At the r²SCAN level, Hg5 Pd4 Sb1(021) (Cmmm) shows a specific surface energy of 0.6 J m⁻².
According to r²SCAN, Ir1 Ru2 W1(122) (Ama2) has a specific surface energy of 3.2 J m⁻².
According to r²SCAN, Cu1 O24 Zn23(021) (Cmmm) has a specific surface energy of 1.0 J m⁻².
At the r²SCAN level, Bi1 O3 Rb3(111) (P213) (remark: may be polar) shows a specific surface energy of 0.4 J m⁻².
At the r²SCAN level, Al2 O4 V1(011) (Imma) (remark: perhaps lowered by a distortion) shows a specific surface energy of 1.0 J m⁻².
According to r²SCAN, Cd3 Ge1 S6 Sr1(11-1) (Cc) has a specific surface energy of 0.5 J m⁻².
At the r²SCAN level, the (100) surface of YAsS (Pnma) shows a specific surface energy of 0.6 J m⁻².
At the r²SCAN level, Be1 Ga2 N4 Si1(103) (I-4) (remark: may be polar) shows a specific surface energy of 2.9 J m⁻².
According to r²SCAN, Mg22 Sn1 Te24(001) (Pmm2) has a specific surface energy of 0.5 J m⁻².
At the r²SCAN level, Al1 Ge2 Si3 Zr3(111) (Cmcm) shows a specific surface energy of 1.5 J m⁻².
According to r²SCAN, Sb1 Zr3(100) (I-4) has a specific surface energy of 1.6 J m⁻².
At the r²SCAN level, B31 Be1 N31 O1(11-20) (R3m) shows a specific surface energy of 2.8 J m⁻².
According to r²SCAN, alpha-Ga4GeO8(20-1) (C2/m) has a specific surface energy of 0.9 J m⁻².
According to r²SCAN, In2 P3 Se6 Zr6(0001) (P63/m) has a specific surface energy of 0.1 J m⁻².
According to r²SCAN, the (104) surface of Fe6CoPd (P4/mmm) has a specific surface energy of 2.3 J m⁻².
At the r²SCAN level, the (11-20) surface of MgCo3B2 (P6/mmm) (no spin) shows a specific surface energy of 2.7 J m⁻².
According to PBEsol, Ge5 O32 Zr11(101) (P-4) has a specific surface energy of 1.3 J m⁻².
At the r²SCAN level, the (001) surface of Cs2KB6O10Br (Cm) (remark: may be polar) shows a specific surface energy of 0.4 J m⁻².
At the r²SCAN level, Co1 Fe1 Zr1(011) (Imma) shows a specific surface energy of 2.4 J m⁻².
At the r²SCAN level, Ca2 Ga1 Pd2(001) (Immm) shows a specific surface energy of 0.8 J m⁻².
At the r²SCAN level, ordered Ti2OsIr2Ge0.75Si1.25(10-14) (R3m) (remark: may be polar) shows a specific surface energy of 2.2 J m⁻².
According to r²SCAN, Cl1 P1 Zn2(211) (I-42d) has a specific surface energy of 0.5 J m⁻².
At the r2SCAN+rVV10 level, Al1 Nb2 V1(100) (Fm-3m) shows a specific surface energy of 2.4 J m⁻².
According to r²SCAN, the (10-10) surface of Tl3VO4 (P63) has a specific surface energy of 0.1 J m⁻².